Simulation summary

With DFT-r2SCAN, we obtain for Mg$_2$Zn$_5$S$_5$Te$_2$ (space group R3m) a hole effective mass (harmonic mean over directions) of 0.336 m_e. Calculations on BeCd$_5$Se$_2$Te$_4$ (space group P3m1) with TM yield a hole effective mass (harmonic mean over directions) of 0.277 m_e.